r2SCAN predicts that the (0 1 0) surface plane of CuCoTi2 [P2_1/m] (6.0-Å-thick slab) has a work function of 3.4 eV.
PBE predicts that Zr3N2 [R-3c] has a density of states within about 0.2 eV of the Fermi level of 0.415 states/eV per atom.